First-principles data

| Crystal | System | Method | Remark | Result |
|---|---|---|---|---|
| Ag solute at the Σ9(221)[11̄0] STGB in fcc Rh | 1 solute atom per 0.87 nm² | DFT-r2SCAN | only its sign was checked against measurements; the host has moments that may be an artifact | solute-induced change in the work of separation per solute atom in the Rice-Wang model, lowest-energy site on either fracture surface (negative = embrittling) -1.09 eV; areal change in separation energy caused by the solute, for the most favorable site on either fracture surface -0.20 J m⁻² |
| La segregated at the Σ5 (310)[001] symmetric tilt grain boundary in fcc Cu | 1 solute atom per 0.81 nm² | RPBE | only its sign in r2SCAN was checked against measurements | Rice-Wang change in cleavage work per impurity atom (negative when embrittling), impurity left in place on cleavage -0.39 eV |
| Mg at the Rh/TiN coincidence phase boundary with (111) planes facing each other and N-terminated TiN | 1.00 nm² of interface per solute atom, surface cell ratio 16:13, relative rotation 13.9°, residual TiN strain -0.4% / -0.4% | DFT-PBEsol | the same calculation in r2SCAN missed its lab check; an idealized interface, with no sites tried inside the TiN | change in ideal work of separation per segregant atom, Rice-Wang thermodynamic model, segregant on the Rh fracture surface (negative if embrittling) 0.29 eV |
| interstitial O at the coincidence heterointerface joining Al-terminated θ-phase CuAl₂(001) to Ta-terminated WC-structured TaN(0001) | 1.08 nm² of interface per solute atom, surface cell ratio 3:15, relative rotation 15°, residual TaN strain 0.1% / -3.7% | DFT-PBEsol | the same calculation in r2SCAN missed its lab check; an idealized interface, with no sites tried inside the TaN; the conductor would break within itself first; the fracture surfaces are metastable | Δ(2γ_int) per solute atom in the Rice-Wang model, solute on the CuAl₂ fracture surface (negative = embrittling) -0.16 eV |
| F at the Σ5 (310)[001] symmetric tilt grain boundary in fcc Al | one solute atom per 1.01 nm² | DFT-PBEsol | only its sign in r2SCAN was checked against measurements | Rice-Wang change in cleavage work per impurity atom (negative when embrittling), impurity left in place on cleavage -1.24 eV |
| Si impurity at the coincidence interface of (111)-oriented Cu and (0001)-oriented Ti | one solute per 0.66 nm² of interface, lattice-matched at 4:3 surface cells with a 30° twist, mismatch strain of -0.6% and -0.6% taken up by Ti | RPBE | the same calculation in r2SCAN missed its lab check; an idealized interface, with no sites tried inside the Ti; the conductor would break within itself first | change in ideal work of separation per segregant atom, Rice-Wang thermodynamic model, segregant on the Ti fracture surface (negative if embrittling) 0.31 eV |
| Cu solute at the Σ9(114)[11̄0] STGB in bcc W | 1 solute atom per 0.85 nm² | DFT-r2SCAN | only its sign was checked against measurements | solute-induced change in the work of separation per solute atom in the Rice-Wang model, lowest-energy site on either fracture surface (negative = embrittling) -1.06 eV; areal change in separation energy caused by the solute, for the most favorable site on either fracture surface -0.20 J m⁻² |
| Ti on the Sc site at the coincidence interface between Al₃Sc(111) and Ta-terminated TaN(0001) in the WC structure | 0.87 nm² of interface per solute atom, surface cell ratio 1:4, relative rotation 0°, residual TaN strain -1.6% / -1.6% | DFT-r2SCAN | this method missed its lab check; an idealized interface, with no sites tried inside the TaN; the host has moments that may be an artifact; the conductor would break within itself first | Δ(2γ_int) per solute atom in the Rice-Wang model, solute on the Al₃Sc fracture surface (negative = embrittling) 0.13 eV; solute effect on work of separation, ΔW_sep per unit area, solute on the Al₃Sc cleavage surface 0.02 J m⁻² |
| Al_Ni at the NiSi₂(111) (Si-terminated)/TiN(111) (Ti-terminated) coincidence interface | 0.88 nm² of interface per solute atom, surface cell ratio 7:12, relative rotation 10.9°, residual TiN strain -2.8% / -2.8% | DFT-PBEsol | the same calculation in r2SCAN missed its lab check; an idealized interface, with no sites tried inside the TiN; the conductor would break within itself first | Δ(2γ_int) per solute atom in the Rice-Wang model, solute on the TiN fracture surface (negative = embrittling) 0.65 eV |
| IrAl (CsCl prototype), Σ5 (310)[001] symmetric tilt GB, Ni on Al site | 1 solute atom per 0.85 nm² | DFT-PBEsol | not checked against measurements | solute-induced change in the work of separation per solute atom in the Rice-Wang model, lowest-energy site on either fracture surface (negative = embrittling) 1.19 eV |
| Hf at the Σ3 (110) twist grain boundary in bcc Mo | one solute atom per 0.84 nm² | DFT-PBEsol | only its sign in r2SCAN was checked against measurements | solute-induced change in the work of separation per solute atom in the Rice-Wang model, lowest-energy site on either fracture surface (negative = embrittling) -0.77 eV |
| Mo on the Al site at the coincidence interface between RuAl(110) and Ta-terminated TaN(0001) in the WC structure | 1.51 nm² of interface per solute atom, surface cell ratio 6:10, relative rotation 24.7°, residual TaN strain 1.6% / -0.5% | DFT-PBEsol | the same calculation in r2SCAN missed its lab check; an idealized interface, with no sites tried inside the TaN; the conductor would break within itself first | Δ(2γ_int) per solute atom in the Rice-Wang model, solute on the RuAl fracture surface (negative = embrittling) -0.20 eV |